Computed values

| compound | space group | system | theory | unit cell dimension a [angstrom] | lattice parameter c [angstrom] | average distance from the dopant site to its 3 nearest neighbors [angstrom] | ΔV/V (per-atom volumes) [%] |
|---|---|---|---|---|---|---|---|
| In5GaSe4S2 | P3m1 | P substitutional on S (P_S) (site 2 of 2), site fraction 1/6 | r²SCAN+D3(BJ) | 3.946 | 24.56 | 2.509 | -0.035 |